First-principles data

RbK2Mn2F7 (space group I4/mmm, No. 139) was studied in r2SCAN+U, where its mean Rb Bader volume equals 23.0 Å^3, its mean K Bader volume equals 19.9 Å^3, its mean Mn Bader volume equals 9.6 Å^3 and its mean F Bader volume equals 15.5 Å^3.
Ba3In2Ge3 (space group Cmcm) was studied in r2SCAN, where its per-atom electron population of the occupied Ba(5p) states equals 5.9, its centre of gravity of the occupied Ba 5p states with respect to the Fermi energy equals -14.17 eV, its per-atom electron population of the occupied In(5s) states equals 1.2, its centre of gravity of the occupied In 5s states with respect to the Fermi energy equals -5.91 eV, its per-atom electron population of the occupied In(5p) states equals 2.2 and its centre of gravity of the occupied In 5p states with respect to the Fermi energy equals -3.57 eV.
LaCuSi (space group P63/mmc, No. 194) was studied in r2SCAN, where its bulk modulus equals 87 GPa.
Tl2Ga2Sb2O7 (space group P-3m1, No. 164) was studied in r2SCAN, where its hole effective mass in the ab plane equals 6.6 m0 and its mh* along c equals 6.3 m0.
Within r2SCAN+rVV10, C14H10F6N2 (space group P-1, No. 2) is found to have a cell volume per atom of 10.1 Å³ per atom.
Within r2SCAN, LiBaPrO3 (space group P21/m, No. 11) is found to have a shortest Li–O distance of 1.87 Å, a shortest Pr–O distance of 2.36 Å and a shortest Ba–O distance of 2.69 Å.
BaSrReN3 (space group P63/mmc) was studied in r2SCAN, where its conduction-band density-of-states effective mass equals 2.6 m0, its Nc at 300 K equals 1.1e+20 cm^-3, its energy distance from the lowest conduction band to the next equals 0.00 eV, its hole mass equals 1.2 m0, its hole DOS mass mdh equals 9.2 m0 and its effective density of states in the valence band at 300 K equals 7e+20 cm^-3.
K2Sc2USe6 (space group C2/m) was studied in r2SCAN+rVV10, where its ΔE_hull equals 2 meV atom⁻¹, its E_coh per atom equals 4.74 eV per atom, its volumetric mass density equals 4.59 g/cm3 and its formation energy with SOC equals -1.789 eV per atom.
Within r2SCAN+rVV10, C26H38CuN4O8 (space group P1, No. 1) is found to have an elastic constant C11 of 16.3 GPa, an elastic constant C12 of 11.9 GPa, an elastic constant C13 of 8.3 GPa, an elastic constant C22 of 29.5 GPa, an elastic constant C23 of 9.3 GPa and an elastic constant C33 of 29.2 GPa.
Within r2SCAN, Rh3IrZn2 (space group P4/mmm, No. 123) is found to have a cell volume per atom of 13.6 Å³ per atom.
Within r2SCAN, MnCN2 (space group R-3m, No. 166) is found to have a VB1–VB2 splitting in the spin channel of the VBM of 0.00 eV.
ZnIn2CrO6 (space group P1, No. 1) was studied in r2SCAN+U, where its Pugh's ductility index (B/G) equals 2.42, its longitudinal acoustic velocity equals 5.97 km/s, its transverse wave speed cT equals 3.08 km/s, its Debye velocity equals 3.45 km/s, its Debye temperature equals 458 K and its minimum lattice thermal conductivity equals 1.3 W/(m·K).
Within r2SCAN, Pd5Au2Sn (space group I4/mmm, No. 139) is found to have a L* value of 83, an a* value of 1, a CIELAB b* of 5 and a CIELAB chroma C* of 5.
NdMo2SbO9 (space group C2/c, No. 15) was studied in r2SCAN, where its mean net atomic charge of Nd from Bader analysis equals 2.37 e, its mean net atomic charge of Mo from Bader analysis equals 2.75 e, its mean net atomic charge of Sb from Bader analysis equals 2.02 e and its mean net atomic charge of O from Bader analysis equals -1.10 e.
perovskite CaZrS3 (space group Pnma) was studied in r2SCAN, where its per-atom electron population of the occupied Zr(4d) states equals 2.6, its per-atom electron population of the occupied S(3p) states equals 4.9 and its occupied S 3p band center relative to the valence band maximum equals -2.05 eV.
Ba6In2Sn (space group Immm) was studied in r2SCAN, where its total DOS at the Fermi energy calculated with SOC equals 0.75 per eV per atom.
Within r2SCAN, SrYIO6 (space group P-31c, No. 163) is found to have a shortest I–O distance of 1.88 Å, a shortest Y–O distance of 2.27 Å and a shortest Sr–O distance of 2.55 Å.
SrPd8P2 (space group C2/m, No. 12) was studied in r2SCAN (remark: metallic, and in good metals electrons carry most of the heat), where its Pugh's ductility index (B/G) equals 2.98, its longitudinal acoustic velocity equals 4.67 km/s, its transverse wave speed cT equals 2.25 km/s, its Debye velocity equals 2.53 km/s, its Debye temperature equals 297 K and its minimum lattice thermal conductivity equals 0.79 W/(m·K).
CaYAgSe3 (space group C2/m, No. 12) was studied in r2SCAN, where its conduction-band effective mass equals 0.42 m0.
Within HSE06, C8HCsN4O2 (space group P-1, No. 2) is found to have a calculated electronic band gap of 2.43 eV.
Within r2SCAN+rVV10, K3NpSb2Te6 (space group C2/m) is found to have an electron effective mass along b of 0.44 m0, an electron mass parallel to the a-axis of 0.46 m0 and an electron effective mass perpendicular to the ab plane of 12 m0.
Li3Ca2TaO6 (space group C2/m, No. 12) was studied in r2SCAN, where its E_form equals -2.84 eV per atom.
Ru-99 Moessbauer spectrometry of Co2RuGaC (space group P4/mmm, No. 123) was studied in r2SCAN, where its ruthenium isomer shift referenced to metallic ruthenium equals -0.46 mm/s, its Mössbauer quadrupole coupling of ruthenium equals -0.72 mm/s, its zz component of the Ru electric-field-gradient tensor in its principal axis system equals -9.27 ×10²¹ V/m² and its ηQ(Ru) equals 0.00.
Within r2SCAN, ScPt2Sn2 (space group P21/m) is found to have an elastic constant C46 of 5.9 GPa.
Within r2SCAN, Lu4Hf3O12 (space group P-1, No. 2) is found to have an elastic constant C45 of -0.1 GPa, an elastic constant C46 of 1.6 GPa and an elastic constant C56 of 5.9 GPa.
Within r2SCAN, NiCo3As3S5 (space group R3, No. 146) is found to have a zz component of the Ni electric-field-gradient tensor in its principal axis system of -2.39 ×10²¹ V/m², a ηQ(Ni) of 0.00, a magnitude of e²qQ/h at the Ni site of 9.35 MHz, a highest zero-field quadrupole resonance frequency of the Ni nuclei of 4.68 MHz, a zz component of the Co electric-field-gradient tensor in its principal axis system of 3.43 ×10²¹ V/m² and a ηQ(Co) of 0.83.
Ba2Rh4InSb3 (space group P-4m2) was studied in r2SCAN, where its density of states at the Fermi energy equals 0.65 per eV per atom.
RbMgFe2Br8 (space group P1, No. 1) was studied in r2SCAN+U+rVV10, where its calculated smallest direct gap equals 1.50 eV.
Within r2SCAN+U shifted to the HSE06 gap, Rb4VF6 (space group R-3c, No. 167) is found to have a long-wavelength refractive index of 1.47, an electronic dielectric constant of 2.17, a real refractive index (589 nm) of 1.48, an optical birefringence (λ → ∞) of 0.007, a birefringence at 589 nm of 0.009 and a V-number of 70.
Na2BePH (space group P21/m) was studied in r2SCAN, where its cell volume per atom equals 16.4 Å³ per atom.
Within r2SCAN+rVV10, Rb2KGdCl6 (space group Fm-3m, No. 225) is found to have a mean Rb Bader volume of 34.5 Å^3, a mean K Bader volume of 18.4 Å^3, a mean Gd Bader volume of 15.6 Å^3 and a mean Cl Bader volume of 38.5 Å^3.
Ta6IrSn (space group Pm-3, No. 200) was studied in r2SCAN, where its mean net atomic charge of Ta from Bader analysis equals 0.53 e, its mean net atomic charge of Ir from Bader analysis equals -2.22 e and its mean net atomic charge of Sn from Bader analysis equals -0.95 e.